Simulation summary

Compound, Case, Functional, Remark, Result
Si vacancy with added 2 H near the interface of HfO2/SiO2 on Si(001), "3.0 Å below the upper SiO2/Si(001) interface (interface 1), in the Si", r²SCAN, one site in one model; the same calculation in HSE06 missed its lab check, transition level above valence band of Si (0/-1) 0.74 eV
N replacing one Si atom near the interface of the Si4O5N2/Si(001) stack after H addition, "in the silicon, 7.3 Å away from interface 1", HSE06, one site in one model; one charge is only metastable; this method missed its lab check, transition level above valence band of Si (+2/+1) -0.35 eV
N on Si's site with added H near the interface of HfO2 on Si(001), "1.8 Å into the Si from interface 1, the upper (001) face of Si against HfO2", HISS, one site in one model; a metastable level in HSE06; the passivant doesn't stay bonded at the defect; includes a wider rearrangement of the stack; the same calculation in HSE06 missed its lab check, transition level above valence band of Si (+2/+1) 0.10 eV
vacant N site near the junction of Si3N4 with the (111) surface of Si, "z = 3.6 Å into a-Si3N4 (z = 0 at interface 2), bonding neighbors: 3 Si", r²SCAN, one site in one model; one charge is only metastable; includes a wider rearrangement of the stack; its rebonding leaves an atom further out short of a bond; not converged with the cell's size; the same calculation in HSE06 missed its lab check, transition level above valence band of Si (+1/-1) 0.87 eV
W on Si's site near the interface of SiO2 on Si(001) (model 3), "z = 1.4 Å into a-SiO2 (z = 0 at interface 2), bonding neighbors: 4 O", HISS, one site in one model; one charge is only metastable; includes a wider rearrangement of the stack; the same calculation in HSE06 missed its lab check, transition level above valence band of Si (0/-1) 2.26 eV
an N dangling bond (backed by two Si) with O in place of the N near the interface of Si2N2O on Si(001), 0.4 Å into the amorphous Si2N2O from interface 1, HSE06, one site in one model; one charge is only metastable; this method missed its lab check, transition level above valence band of Si (+2/0) -0.34 eV; transition level above valence band of Si (+1/0) -1.17 eV
Si on Hf's site near the interface of Hf0.5Zr0.5O2/SiO2 on Si(001), "site bound to 6 O in a-Hf0.5Zr0.5O2, 0.9 Å away from interface 2, the first between SiO2 and Hf0.5Zr0.5O2", HISS, one site in one model; one charge is only metastable; not converged with the cell's size; the same calculation in HSE06 missed its lab check, transition level above valence band of Si (0/-1) 2.45 eV
vacant O site near the interface of the ZrO2/SiO2 stack on the (001) face of Si, "d = 0.4 Å into a-SiO2 from the second SiO2–ZrO2 interface (#3), site coordinated by 1 Si and 2 Zr", HISS, one site in one model; one charge is only metastable; not converged with the cell's size; the same calculation in HSE06 missed its lab check, transition level above valence band of Si (+1/0) -0.82 eV
vacant O site near the junction of Al2O3 with the (001) surface of Si, "bottom Si(001)/a-Al2O3 interface #2, 5.3 Å into the a-Al2O3, site bonded to 3 Al", TASK, one site in one model; includes a wider rearrangement of the stack; not converged with the cell's size; a lower structure may be missing; the same calculation in HSE06 missed its lab check, transition level above valence band of Si (+2/0) 0.68 eV